First-principles data

[HSE06] In5As3SO2 in Pmm2 (remark: doubtful: it includes the strain energy of another functional's geometry): enthalpy of mixing ΔH_mix from the Pmm2 end members In5As3S3 and In5As3O3 = 32.60 meV per atom